Computed values

## rearranged form of amorphous SiO2 with free OH, then modified (added HF: 5.5 per nm²), recoil ejection of HF from the surface, kick along the outward normal to the group HF as a whole, which has no covalent bonds to the surface and whose F lies 2.78 Å below the highest atom, 1.45 nm² cell at 0 K, one trajectory after a recoil of 1.144 eV
r²SCAN molecular dynamics results
remark: may be off, as the trajectory didn't conserve energy well; a learned potential made the glass
restoring force on HF at 134.8 fs: 0.20 eV/Å
restoring force on HF at 163.3 fs: 0.18 eV/Å
restoring force on HF at 197.8 fs: 0.09 eV/Å